Calculated properties

r2SCAN+rVV10 predicts that a shorted capacitor of polar (Pca21) HfO2 (001) between Ti-ended TiN(111) electrodes (8 cation planes thick, rock-salt TiN strained to fit the film, abrupt single-domain model, polarization counted from cubic fluorite, with 1 O removed for each outermost cation at its top interface, polarized toward the top interface, at the interface that the polarization points toward) (remark: not checked against measurements; the film reconstructed here) has an areal density of contacts from the film's Hf to the electrode's Ti of 29.3 per nm², a shortest length of contacts from the film's Hf to the electrode's Ti of 2.82 Å and a mean length of contacts from the film's Hf to the electrode's Ti of 3.27 Å.